Simulation summary

omeiite (OsAs₂), using the r²SCAN-relaxed structure
functional: B3LYP
theoretical electronic band gap: 1.67 eV
experiment: optical gap 0.9 eV (298 K, diffuse reflectance)